{"compound": "PbSnAs₂", "space_group": "R3m", "method": "HSEsol", "remark": "doubtful: the step to a band edge, which was taken from another method's bands, may not hold here", "computed lowest direct bandgap [eV]": 0.811}
{"compound": "WTiN₂", "space_group": "P3m1", "system": "on the lattice of WMoN2", "method": "LAK", "computed energy gap [eV]": 0.00}